Simulation summary

We ran r2SCAN, from the Fermi surface on orthorhombic C2 Co1 Y1 (space group Amm2) and found that its ⟨ωp⟩ is 2.11 eV.

When Na4Nb3SbO12 (space group R3c) is calculated with DFT (r2SCAN), the minimum principal piezoelectric strain coefficient for a field along the polar axis is -2.4 pC/N, the max. thickness-shear k² is 13.3 %, the maximum effective transverse piezoelectric coefficient e31,f is 2.19 C/m2 and the largest ratio of the squared effective piezoelectric coefficient e31,f to the absolute permittivity is 11.8 GPa.

When rhombohedral In1 Mn2 Pd4 Sn1 (space group R-3m) is calculated with DFT (r2SCAN), the magnetic moment is 1.11 μB per atom.

When orthorhombic Al1 Ca1 Mg1 (space group Imma) is calculated with DFT (r2SCAN), the solar absorptance of a flat surface is 30 %, the plasmonic quality factor −ε1/ε2 at 300 nm is 0.90, the spectral reflectance at 300 nm is 58 %, the visible light transmission (VLT) at 10 nm film thickness is 33 % and the reflectance difference between polarizations at 300 nm is 16 points.

When Ra2TiO4 (space group Cmcm) is calculated with hybrid DFT (HSE06), the computed electronic band gap is 3.84 eV.

When trigonal P2 Rh2 Zr1 (space group P-3m1) is calculated with DFT-PBEsol, the direction-averaged CLTE (PBEsol, full QHA, T = 300 K) is 8.2 10⁻⁶/K, the proportion of the expansion from γ > 0 modes offset by γ < 0 modes at 300 K in PBEsol is 0.0 % and the magnitude of the PBEsol mean coefficient of linear thermal expansion αL at 300 K is 7.8 10⁻⁶/K.

We ran r2SCAN+rVV10 on tetragonal Cl8 O2 Sr1 Ta2 (space group P4/nnc) and found that its crystallographic density Dx is 3.86 g/cm³, its energy relative to the most stable decomposition products is 43 meV atom⁻¹ and its atomization energy per atom is 4.91 eV per atom.

When rhombohedral Ba2 Ge1 O12 Sr2 Ti3 (space group R-3m) is calculated with DFT (r2SCAN), the crystallographic density Dx is 5.52 g/cm³, the energy relative to the most stable decomposition products is 51 meV atom⁻¹ and the atomization energy per atom is 6.14 eV per atom.

We ran DFT-PBEsol on tetragonal As1 Si1 Ti1 (space group P4/nmm) and found that its electron-phonon resistivity at 300 K is 19.5 micro-ohm cm.

We ran DFT (r2SCAN) on rhombohedral Ba1 H1 Mg1 N1 (space group R3m) and found that its crystallographic density Dx is 4.28 g/cm³, its energy relative to the most stable decomposition products is 173 meV atom⁻¹ and its atomization energy per atom is 3.32 eV per atom.

When tetragonal Cl12 Sr1 Ta2 (space group I-42d) is calculated with r2SCAN+rVV10, the magnetic moment is 0.00 μB per atom.

When orthorhombic Ag1 Cs1 S1 (space group Cmcm) is calculated with G0W0 with spin-orbit coupling, the computed electronic band gap is 3.50 eV.

When orthorhombic Br1 Cl1 Ir2 Te2 (space group Pmm2) is calculated with r2SCAN+rVV10, the cell volume per atom is 24.4 Å³/atom.

When CrP (space group P-6m2) is calculated with DFT (r2SCAN), the electrical resistivity due to phonon scattering at 300 K in the direction of highest conductivity, calculated with r²SCAN is 21.26 micro-ohm cm, the resistivity anisotropy ρ_max/ρ_min (r2SCAN) is 1.02, the phonon contribution to the resistivity at 77 K (Ziman formula, r2SCAN meta-GGA) is 1.73 micro-ohm cm, the temperature coefficient of the phonon-limited resistivity at 300 K is 0.41 % per K, the Drude relaxation time at 300 K (r2SCAN) is 12.0 fs and the ħω_p (r²SCAN) is 4.37 eV.

We ran full matrix elements in PBEsol, on HSE06's bands on hexagonal Ga2 S1 Se1 (space group P63mc) (carriers: holes) and found that its μp (full-matrix-element calculation) is 81 cm²/Vs.

When rhombohedral In1 La1 O2 (space group R-3m) is calculated with DFT (r2SCAN), the formation energy from the elements is -2.31 eV per atom.